First-principles data

Within B3LYP-D4/C-PCM with 12 explicit outer waters, [Si(C9H6NO)(OH)4]− in water (trigonal bipyramidal, singlet, ligand bound by 1 phenolic O; ligand, in any protonation state: 8-hydroxyquinolinate) is found to have an average silicon–phenolic O bond length of 1.792 Å, an average Si–O(hydroxide) bond length of 1.707 Å, a number of hydrogen bonds accepted from the solute by outer-shell water molecules of 2 and a number of hydrogen bonds accepted from outer-sphere water molecules of 7.